monoclinic Br6 Ca1 Pu2 (space group No. 12)
functional: r²SCAN+rVV10
hole eff. mass (b direction): 10 m₀

Pa(SO4)2I (space group P-3m1)
functional: DFT (r2SCAN)
ab-plane hole mass: 10 m₀
effective mass of holes in the c direction: 3.9 m₀